Calculated properties

DFT (PBEsol) run on NbS2, two-dimensional (2D) nanosheet finished: electron work function = 5.41 eV
r2SCAN meta-GGA run on Ca4MnCu5Ni2As8 (I-42m) finished: formation energy per atom = -0.62 eV/atom
DFT (PBEsol) run on AgZr4 (I4/mmm, #139) finished: DOS within ~0.4 eV of E_F = 0.951 states/eV per atom
DFT (PBEsol) run on Cd2Dy (P6/mmm, #191), (11-20) facet, film 7.4 angstroms in thickness finished: electron work function = 3.81 eV
HSE06 hybrid DFT run on Sc5AsSe5 (C2/m, #12), (1 0 0) facet, film 17.1 angstroms in thickness finished: electron work function = 3.55 eV
rSCAN run on Zn2Mg3CdO6 (Cm, #8) (remark: doubtful: it includes the strain energy of another functional's geometry) finished: energy relative to the composition-weighted average of CdZn5O6 and CdMg5O6 in their Cm forms = -3.962 meV/atom
HSE06 hybrid DFT run on PdAu2 (R-3m), (10-11) surface, 3.7 Å film finished: DOS within ~0.2 eV of E_F = 0.418 states/eV per atom
r2SCAN meta-GGA run on D022 NbPd3 (I4/mmm), Ge substituting for Pd (site 1 of 2), 16.7% Ge finished: DOS within ~0.4 eV of E_F = 0.588 states/eV per atom